formula	system	functional	remark	top of the occupied states relative to that of the polar orthorhombic Pca2_1 film, anion-aligned [eV]	E_CBM − E_CBM(polar Pca21 film), aligned at the anions [eV]
antipolar orthorhombic (Pbca) ZrO2 with Ba on 6.25% of the cation sites and compensating vacancies on 3.12% of the O sites	clamped to the polar phase's (111) plane at 0% biaxial strain, in its own lowest orientation, one quasi-random Zr30Ba2O62 cell	HSE06 on r2SCAN+rVV10 geometries	not checked against measurements	-0.11	-0.01